DFT results

When Ba2RuRhGe2 (space group P-4m2) (+1% uniaxial strain along [100], other dimensions held) is calculated with SCAN+rVV10, the density of states within about 0.2 eV of the Fermi level is 0.555 states/eV per atom, the energy relative to the unstrained cell is 0.848 meV/atom and the uniaxial stress, positive in tension is 1.340 GPa.